{"compound": "Co(SO4)F", "space_group": "#2", "method": "HSE", "computed minimum direct band gap [eV]": 2.82}
{"compound": "Ni3Sn-type Ti3In", "method": "r2SCAN, from the optical spectrum", "free-carrier plasma frequency ωp [eV]": 2.21}
{"compound": "double perovskite Sr2ZnWO6(100) surface", "space_group": "#14", "method": "r²SCAN", "remark": "perhaps lowered by a distortion", "surface energy γ [J m⁻²]": 1.07}
{"compound": "In3GaP4", "space_group": "P-43m", "method": "ensemble Monte Carlo (on r2SCAN's valleys corrected by HSE06)", "electron drift velocity reduction from E_peak to 2E_peak [%]": 15, "electron peak velocity v_peak [10⁷ cm/s]": 2.09, "field E at which electron vd reaches 90% of v_max [kV/cm]": 8.6, "Monte Carlo electron mobility along the field [cm2/V·s]": 4000, "average energy per electron in an electric field of 100 kV/cm [eV]": 0.810, "average electron velocity over the first 50 nm at 100 kV/cm [10⁷ cm/s]": 4.38}
{"compound": "CaTaN2", "space_group": "R-3m", "method": "PBEsol, quasi-harmonic to first order", "average linear thermal expansion coefficient at 300 K (PBEsol) [ppm/°C]": 8.7, "average linear thermal expansion coefficient from 300 to 1000 K calculated with PBEsol [ppm/°C]": 10.1, "PBEsol Grüneisen parameter γ at 300 K": 1.94, "(∂P/∂T)_V at 300 K from PBEsol [MPa/K]": 5.41}
{"compound": "Pd2Ga", "space_group": "Pnma", "system": "(100) surface", "method": "r²SCAN", "surface energy γ [J m⁻²]": 1.51}
{"compound": "Hg2Cd2ZnSe5", "space_group": "#119", "method": "HSE", "computed minimum direct band gap [eV]": 0.78, "computed fundamental gap including spin–orbit effects [eV]": 0.66}
{"compound": "BaCoO2", "space_group": "#152", "method": "r2SCAN+U", "E_form [eV atom⁻¹]": -2.09}
{"compound": "CaPtO3", "space_group": "Cmcm", "method": "PBE0", "net spin moment [μ_B/atom]": 0.00}
{"compound": "AgZn2InTe4", "space_group": "#121", "method": "r2SCAN+rVV10", "density ρ [g/cm³]": 5.85, "formation energy with respect to competing phases [meV/atom]": 10, "crystal binding energy relative to isolated atoms [eV atom⁻¹]": 2.82}
{"compound": "Hf3TiC4", "space_group": "#166", "method": "r²SCAN", "density ρ [g/cm³]": 10.99, "formation energy with respect to competing phases [meV/atom]": 34, "crystal binding energy relative to isolated atoms [eV atom⁻¹]": 7.80, "DOS at the Fermi level [per eV per atom]": 0.12}
{"compound": "Nb2BC", "space_group": "#63", "method": "r²SCAN", "shear modulus of elasticity [GPa]": 171, "modulus of elasticity [GPa]": 424}
{"compound": "MoGe2", "space_group": "P6222", "method": "r²SCAN", "density ρ [g/cm³]": 8.88, "formation energy with respect to competing phases [meV/atom]": 93, "crystal binding energy relative to isolated atoms [eV atom⁻¹]": 4.51, "DOS at the Fermi level [per eV per atom]": 0.07, "measured": "MoGe2 (β, MoSi2 type, I4/mmm): density 8.91 g/cm³ (calculated from X-ray cell)"}
{"compound": "Al2Sn4O10(O2)", "space_group": "P-1", "system": "(001) surface", "method": "r2SCAN+rVV10", "surface energy γ [J m⁻²]": 0.73}
{"compound": "MgNi4O8", "space_group": "Imm2", "method": "r2SCAN+U", "bulk modulus K [GPa]": 148}
{"compound": "Pd6Ag3Te", "space_group": "P2/m", "method": "r²SCAN", "bulk modulus K [GPa]": 140}
{"compound": "Sc3S", "space_group": "#63", "method": "r²SCAN", "bulk modulus K [GPa]": 75}
{"compound": "HgZn2Te3", "space_group": "Cc", "method": "phonons at Γ and the response to a field (r2SCAN)", "static dielectric constant εs (AMSET input)": 13.8, "effective polar optical phonon energy [meV]": 16}
{"compound": "Ba2SnSe3F2", "space_group": "#62", "method": "r²SCAN", "shear modulus of elasticity [GPa]": 22, "modulus of elasticity [GPa]": 55}
{"compound": "Nb2Ru6B", "space_group": "Fm-3m", "method": "r²SCAN", "shear modulus of elasticity [GPa]": 142, "modulus of elasticity [GPa]": 366}
{"compound": "Pd5SbP", "space_group": "#123", "method": "r²SCAN", "density ρ [g/cm³]": 10.29, "formation energy with respect to competing phases [meV/atom]": 8, "crystal binding energy relative to isolated atoms [eV atom⁻¹]": 4.25, "DOS at the Fermi level [per eV per atom]": 0.60}
{"compound": "anti-ThCr2Si2-type Er2BiO2", "method": "r²SCAN", "shear modulus of elasticity [GPa]": 39, "modulus of elasticity [GPa]": 100}
{"compound": "Ge2TeSe(100) surface", "space_group": "#11", "method": "r²SCAN", "surface energy γ [J m⁻²]": 0.05}
{"compound": "MnFe2Co", "space_group": "F-43m", "method": "r²SCAN", "density ρ [g/cm³]": 7.81, "formation energy with respect to competing phases [meV/atom]": 159, "crystal binding energy relative to isolated atoms [eV atom⁻¹]": 4.32, "DOS at the Fermi level [per eV per atom]": 0.94}
{"compound": "SnGe2Si", "space_group": "#122", "method": "r²SCAN", "density ρ [g/cm³]": 4.92, "formation energy with respect to competing phases [meV/atom]": 38, "crystal binding energy relative to isolated atoms [eV atom⁻¹]": 3.88}
{"compound": "CaTa2O6", "space_group": "#62", "method": "HSE", "computed bandgap energy [eV]": 5.11, "measured": "CaTa2O6 (phase not stated): band gap 4.0 eV"}
{"compound": "Zn2TeS", "space_group": "Cm", "method": "HSEsol", "computed minimum direct band gap [eV]": 2.06, "computed fundamental gap including spin–orbit effects [eV]": 1.94, "density ρ [g/cm³]": 5.17, "formation energy with respect to competing phases [meV/atom]": 48, "measured": "ZnS0.5Te0.5 (alloy): band gap 2.36 eV"}
{"compound": "DyRu2B", "space_group": "#62", "method": "r²SCAN", "bulk modulus K [GPa]": 172}
{"compound": "Na5Pd2Tl5", "space_group": "C2/m", "method": "r²SCAN", "shear modulus of elasticity [GPa]": 9, "modulus of elasticity [GPa]": 25}
{"compound": "Ba2NdAlO5", "space_group": "P21", "method": "r2SCAN+rVV10", "E_form [eV atom⁻¹]": -3.31}
{"compound": "PuNi2Ge2", "space_group": "#139", "method": "Meep, on r2SCAN", "ER of the wire-grid polarizer (WGP) at 248 nm [dB]": 37.4, "wire-grid transmittance T at λ = 248 nm [%]": 43}
{"compound": "KAuCd2", "space_group": "#160", "method": "Ziman's formula (on r2SCAN's electron-phonon coupling, with PBEsol's spin-orbit correction)", "phonon-limited TCR at 300 K (r2SCAN, including any SOC correction) [% per K]": 0.338}